With rev-vdW-DF2, we obtain for AlIn$_{3}$P$_{2}$As$_{2}$ in Pm, No. 6 a calculated band gap of 0.33 eV. Calculations on Al$_{4}$GaInN$_{6}$ in Cm, No. 8 with HSE06@PBE yield a calculated band gap of 3.71 eV. With r²SCAN, we obtain for CsLaNF in R3m a calculated band gap of 1.69 eV. Calculations on a (0001)-oriented film of Mo$_{4}$Ta (about 14 Å thick ({111} on the underlying cubic axes)) with r²SCAN yield a calculated band gap of 0.00 eV.